With HSE06@PBE, we obtain for monoclinic aluminum monotelluride (space group C2/m) a calculated direct gap Eg,dir of 2.282 eV.